Calculated properties

amorphous 66.7SiO2–19Al2O3–14.3ZrO2 (mol%) | r2SCAN+rVV10 (remark: a learned potential made the glass; this method failed its lab check; its conductivities tend to be low) | kAF (T = 100 K): 0.436 W m-1 K-1 | kAF (T = 150 K): 0.611 W m-1 K-1 | kAF (T = 200 K): 0.735 W m-1 K-1 | kAF (T = 250 K): 0.824 W m-1 K-1 | kAF (T = 400 K): 0.982 W m-1 K-1 | kAF (T = 500 K): 1.04 W m-1 K-1
a-In16P12Te72 | r2SCAN+rVV10 (remark: a learned potential made the glass; this method failed its lab check; its conductivities tend to be low) | kAF (T = 600 K): 0.131 W m-1 K-1
amorphous Si84Mg10P6 oxide | r2SCAN+rVV10 (remark: a learned potential made the glass; this method failed its lab check; its conductivities tend to be low) | kAF (T = 600 K): 1.06 W m-1 K-1
amorphous Hf42La31Al15Zr12 oxide | r2SCAN+rVV10 (remark: a learned potential made the glass; this method failed its lab check; its conductivities tend to be low) | kAF (T = 600 K): 0.907 W m-1 K-1
amorphous Zn36Sn30Ga29In5 oxide | r2SCAN+rVV10 (remark: a learned potential made the glass; this method failed its lab check; its conductivities tend to be low) | kAF (T = 600 K): 0.928 W m-1 K-1
amorphous Zn40In28Hf18Ge14 oxide | r2SCAN+rVV10 (remark: a learned potential made the glass; this method failed its lab check; its conductivities tend to be low) | kAF (T = 600 K): 0.843 W m-1 K-1
a-Si35Se65 | r2SCAN+rVV10 (remark: a learned potential made the glass; this method failed its lab check; its conductivities tend to be low) | kAF (T = 100 K): 0.135 W m-1 K-1 | kAF (T = 150 K): 0.151 W m-1 K-1 | kAF (T = 200 K): 0.162 W m-1 K-1 | kAF (T = 250 K): 0.169 W m-1 K-1 | kAF (T = 400 K): 0.179 W m-1 K-1 | kAF (T = 500 K): 0.181 W m-1 K-1
amorphous 49ZnO–22GeO2–17HfO2–12SnO2 (mol%) | r2SCAN+rVV10 (remark: a learned potential made the glass; this method failed its lab check; its conductivities tend to be low) | kAF (T = 600 K): 0.861 W m-1 K-1
a-Si29In14Te38Se19 | r2SCAN+rVV10 (remark: a learned potential made the glass; this method failed its lab check; its conductivities tend to be low) | kAF (T = 600 K): 0.133 W m-1 K-1
amorphous 62.7HfO2–29.2SiO2–8.1Al2O3 (mol%) | r2SCAN+rVV10 (remark: a learned potential made the glass; this method failed its lab check; its conductivities tend to be low) | kAF (T = 100 K): 0.333 W m-1 K-1 | kAF (T = 150 K): 0.463 W m-1 K-1 | kAF (T = 200 K): 0.564 W m-1 K-1 | kAF (T = 250 K): 0.640 W m-1 K-1 | kAF (T = 400 K): 0.769 W m-1 K-1 | kAF (T = 500 K): 0.812 W m-1 K-1
amorphous 66.7HfO2–18.7Lu2O3–14.7La2O3 (mol%) | r2SCAN+rVV10 (remark: a learned potential made the glass; this method failed its lab check; its conductivities tend to be low) | kAF (T = 100 K): 0.406 W m-1 K-1 | kAF (T = 150 K): 0.543 W m-1 K-1 | kAF (T = 200 K): 0.642 W m-1 K-1 | kAF (T = 250 K): 0.713 W m-1 K-1 | kAF (T = 400 K): 0.821 W m-1 K-1 | kAF (T = 500 K): 0.853 W m-1 K-1
amorphous 65.2ZnO–12.4Ga2O3–22.5WO3 (mol%) | r2SCAN+rVV10 (remark: a learned potential made the glass; this method failed its lab check; its conductivities tend to be low) | kAF (T = 100 K): 0.372 W m-1 K-1 | kAF (T = 150 K): 0.470 W m-1 K-1 | kAF (T = 200 K): 0.534 W m-1 K-1 | kAF (T = 250 K): 0.577 W m-1 K-1 | kAF (T = 400 K): 0.646 W m-1 K-1 | kAF (T = 500 K): 0.667 W m-1 K-1